Computed values

formula & symmetry & case & method & remark & result \\
\hline
SiIOH adspecies on the Si termination of tetragonal MoSi2(112) & - & - & rev-vdW-DF2 & - & Bader charge on the adsorbate (net) -0.04 e; Δφ on adsorption at 1.24 nm² per adsorbate -0.07 eV; highest harmonic wavenumber of the adsorbate 3693 cm-1 \\
gas-phase reaction ReO3(NEtMe) → ReO3 + NEtMe & - & - & a collision-limit estimate on PBE0-D3(BJ) & not checked against measurements & log10 of the upper limit to the high-pressure-limit rate constant (s⁻¹) at 200 °C -19.0; log10 of the upper limit to the high-pressure-limit rate constant (s⁻¹) at 300 °C -12.3; log10 of the upper limit to the high-pressure-limit rate constant (s⁻¹) at 400 °C -7.6 \\
alpha-Al2O3 & - & Zn-for-Al substitution (ZnAl), charge -1, no free-carrier scattering, averaged over directions & PBEsol (partly with r²SCAN force constants) + T-matrix and Boltzmann transport & the same calculation in r2SCAN missed its lab check on dopants that give free carriers; the defect's scattering is probably a little low & κ_lat(300 K) at a defect concentration of 1×10¹⁷ cm⁻³ 36.4 W/m·K; phonon thermal conductivity at 300 K and a defect density of 1 × 10¹⁸ cm⁻³ 36.3 W/m·K; lattice thermal conductivity κl (300 K, 1e19 defects/cm³) 35.3 W/m·K; lattice thermal conductivity at 300 K for a defect concentration of 1 × 10²⁰ cm⁻³ 29.3 W/m·K; lattice thermal conductivity at 300 K for a defect concentration of 1 × 10²¹ cm⁻³ 16.9 W/m·K \\
In-Ga-Zn oxide (amorphous, 1:2:1 metal atomic ratio) & - & Ga atom (bonded to 4 O; 3.79 Å from the defect) at an O vacancy holding one H (charge -1; as H on metal; the missing O was bonded to 3 Ga; nearest metals Ga at 1.4 Å, Zn at 2.0 Å, Ga at 2.3 Å, Zn at 3.0 Å and Ga at 3.2 Å) & HSE06 on r²SCAN geometries & such values missed their lab check; a learned potential made the glass; metals trap two of the electrons, and in HSE06 such forms are almost never as stable as charge +1; the sign means little, as η is near 1 & ⁷¹Ga C_Q -10.7 MHz \\
first transition state in the aqueous cleavage of the Ge-H bond of Ge(OH)3-H by water & - & 3 further explicit waters, in pure water, associative path; at this point: Ge-O forms and 2 H transfers & ωB97M-V/SMD//B3LYP-D4 & - & Wiberg bond order (WBO) of the germanium–hydrogen bond to the leaving group 0.86; central Ge atomic charge (IAO) 1.45 e; IAO charge q(H) of the leaving atom -0.14 e; Wiberg index of the developing Ge···O bond 0.48 \\
H-terminated 4H-SiC(000-1) & - & reaction SiCl2(g) + H* → SiHCl2* (insertion in a surface bond) at a surface C atom, 0.98 nm² cell & HSE06-D3(BJ)//r²SCAN+rVV10 with a ωB97M-V cluster correction & not checked against measurements & activation energy with respect to the adsorbed reactant 2.07 eV; transition-state energy relative to the separated reactants 1.64 eV; ΔE‡_rev 3.73 eV; max(Ej − Ei) over all states i and later states j of the reaction path 2.07 eV \\
reaction Ta(CH3C(CH2)(CH3)N)* → Ta* + CH3C(CH2)(CH3)N* on N-terminated ε-TaN(10-11) & - & - & r²SCAN+rVV10//rev-vdW-DF2 & the same calculation in rev-vdW-DF2 missed its lab check & transition-state energy relative to the adsorbed reactant 1.20 eV \\
the reaction Ru(tmm)(CO)3(g) + 6 Al(C2H5)3(g) → RuAl6(s) + CH3C(CH2)CH3(g) + 10 C2H4(g) + 8 C2H6(g) + 3 CO(g) & - & tmm: trimethylenemethane & ωB97M-V with measured sublimation enthalpies and rev-vdW-DF2's formation energy of the solid & this method missed its lab check & ΔH_rxn(298 K) 1.02 eV \\
In ad-cluster of 6 atoms on Mo(110) & - & lowest form found, unreacted with the surface & DFT-PBEsol & the same calculation in r2SCAN+rVV10 missed its lab check; a larger cell may hold a lower, longer shape & Eb/n relative to isolated adatoms (positive = attractive) 0.23 eV; reaction energy for cluster(N) → cluster(N−1) + isolated adatom, all adsorbed 0.29 eV; binding energy per atom relative to free atoms (positive = bound) 3.58 eV; splitting energy into 4-atom + 2-atom adsorbed clusters 0.30 eV; splitting energy into 3-atom + 3-atom adsorbed clusters 0.41 eV \\
low-density non-crystalline InGaZnO4 (mass density 5.53 g/cm³) & - & Zn atom (bonded to 5 O; to 4 O without the defect; 3.63 Å from the defect) at interstitial H (charge -1; as H on metal; nearest metals Zn at 1.7 Å, In at 1.9 Å, Ga at 3.1 Å, Ga at 3.4 Å and Zn at 3.4 Å) & LAK on r²SCAN geometries & such values missed their lab check; a learned potential made the glass; usually not the lowest form at this charge & nuclear quadrupole coupling constant C_Q of ⁶⁷Zn -26.2 MHz \\
polar o-Hf0.5Zr0.5O2 with 6.25% of the cations replaced by Sc and 1.56% of the O sites left vacant as compensation & - & clamped to the polar phase's (111) plane at +3% biaxial strain, in its own lowest orientation, one quasi-random Hf15Zr15Sc2O63 cell & DFT (LDA) & not checked against measurements & energy relative to the polar orthorhombic Pca2_1 film 0.0 meV per formula unit \\
pristine (100) facet of Cu & - & ordered monolayer of the carboxylic acid C5H10O2 (R-COOH → RCOO* + ½ H2, R = butyl), 5.26 molecules per nm², 2 per cell & rev-vdW-DF2 & this kind of calculation missed its lab check & adlayer thickness from the outermost atom of the uncoated surface to that of the adsorbates, disregarding hydrogen 6.7 Å \\
In-Ga-Zn oxide (amorphous, 1:1:2 metal atomic ratio) & - & In atom (bonded to 5 O at 2.06 to 2.29 Å), defect-free, quenched sample 3 & HSE06 on r²SCAN geometries & such values missed their lab check, which had only other elements; a learned potential made the glass & quadrupole coupling constant C_Q of ¹¹⁵In -311 MHz \\
amorphous In-Ga oxide (In:Ga = 1:1) & - & O atom (neighbours In at 2.07 Å (which has 5 O), In at 2.07 Å (6 O), In at 2.08 Å (6 O)), defect-free, quenched sample 2, 1 eV broadening, energy scale calibrated to ZnO's measured peak & r²SCAN with a full core hole & not checked against measurements; a learned potential made the glass & O K-edge absorption cross section at the 1st of 3 peaks 1.06 Mb; O K-edge absorption cross section at the 2nd of 3 peaks 0.97 Mb; O K-edge XAS peak height (absolute cross section, 3rd of 3 peaks) 0.31 Mb \\
C & Fd-3m, no. 227 & Ga at a substitutional site (GaC), charge -1, no free-carrier scattering, 1e20 defects/cm³ & r²SCAN + T-matrix and Boltzmann transport & this method missed its lab check on dopants that give free carriers & average inverse phonon lifetime due to defects at 4 THz 1.7 ns⁻¹; average inverse phonon lifetime due to defects at 6 THz 20 ns⁻¹; average inverse phonon lifetime due to defects at 8 THz 520 ns⁻¹; average inverse phonon lifetime due to defects at 12 THz 96 ns⁻¹; average inverse phonon lifetime due to defects at 16 THz 99 ns⁻¹; average inverse phonon lifetime due to defects at 24 THz 99 ns⁻¹ \\
CoSi2 & Fm-3m, no. 225 & self-supporting film (orientation (100), thickness 0.44 nm), 3 atomic layers, both faces Si-terminated, 300 K, current along [011], by projection on atomic spheres & DFT-r2SCAN & - & proportion of the total ballistic conductance G_bal in atomic plane 1 from the top (a plane of silicon) 23.2 %; proportion of the total ballistic conductance G_bal in atomic plane 2 from the top (a plane of cobalt) 53.5 % \\
hydroxylated monoclinic ZrO2 (-111) facet with 4.5 μ-OH groups per nm² & - & C atom (in C5H6OZr; bonded to H, 2 C and Zr; one of 5 alike) of the adsorbed product of the step (O)2Zr(C5H5)(NMe2)* + H2O → (O)2Zr(C5H5)(OH)* + HNMe2 (earlier: ZrCp(NMe2)3 binds at O-H and loses NMe2 as HNMe2, then the grafted group loses NMe2 as HNMe2 to another O-H), coverage 0.75 per nm² & r²SCAN ΔSCF on r²SCAN+rVV10 geometries & its lab check passed, but had no case like this; the product may have lower forms & C 1s core-level binding energy (CLBE, from the surface's pre-adsorption vacuum level, aligned to one measured peak) 289.25 eV \\
periodic stack of TiO2 and SiO2 (110) layers sharing one rutile lattice & - & 1 and 1 cation planes in turn, stress-free, space group Pmm2, the ideal rutile cell's axes a ≤ b, single domain at 0 K and fixed strain & DFT (LDA) & the same calculation in r2SCAN+rVV10 missed its lab check; the cell is polar, so this may be a frozen ferroelectric's response; undoped rutile TiO2 comes out much too soft & secant permittivity along the layer normal between ±1 MV/cm 24.4; polarization change ΔP⊥ under 1 MV/cm applied normal to the layers 2.07 μC/cm2; energy-storage density W at E = 1 MV/cm (E ⊥ layers) 1.03 J/cm³ \\
gaseous AlCl2(NEtMe) & - & name: dichloro(ethylmethylamido)aluminium & r²SCAN-D4//ωB97X-D3(BJ) & this method's mean absolute error is over its lab check's limit & first vertical ionization energy 8.51 eV \\
gas-phase transition state en route from RuOF4 and H2O to the addition product Ru(OH)2F4 & - & singlet path & ωB97X-D3(BJ) & spin-contaminated & imaginary-mode wavenumber (magnitude) 1408 cm-1; Hirshfeld charge of the first reactant fragment -0.07 e; magnitude of the net spin population on the first reactant's atoms 0.06 \\
aqueous conversion of [RuO2F3(H2O)]⁻ (distorted octahedral, triplet) to [RuO2F3]⁻ (trigonal bipyramidal, singlet) & - & balanced by liquid water & r²SCAN-D4/SMD//B3LYP-D4 with no outer waters & not checked against measurements & standard Gibbs free energy change at 25 °C 23.3 kJ mol⁻¹ \\
elementary step BHF2* + * → BF2* + H* on Ir(111) & - & - & rev-vdW-DF2 & this method missed its lab check; no saddle was found on the path; a reactant or product has no intact minimum & highest energy on the proposed pathway, relative to the vapour-phase reactant -0.19 eV \\
isolated neutral Sr–Pd atom pair & - & lowest electronic state found, relative to the separate atoms & scalar-relativistic MP2 & not checked against measurements; less sure, as one determinant describes the pair poorly & energy relative to the separated atoms at R = 0.7 Å 867.6 eV \\
CsCl-type AlSc & - & averaged over orientations, single crystal with fully diffuse surfaces & RPBE + a Boltzmann size-effect model & not checked against measurements; its bulk resistivity comes from a calculation that missed its lab check & thin-film resistivity at 295 K and 5 nm thickness 34.9 μΩ-cm; thin-film resistivity at 295 K and 10 nm thickness 26.1 μΩ-cm; thin-film resistivity at 295 K and 20 nm thickness 21.3 μΩ-cm; thin-film resistivity at 295 K and 50 nm thickness 18.5 μΩ-cm \\